Calculated properties

Ti2GaN (P63/mmc) | r2SCAN | superconducting Tc (mu* = 0.10) 0.12 K | superconducting Tc (mu* = 0.16) 0.00 K
YAuAl3 (I4mm) | PBEsol + SOC | superconducting Tc (mu* = 0.10) 0.00 K | superconducting Tc (mu* = 0.16) 0.00 K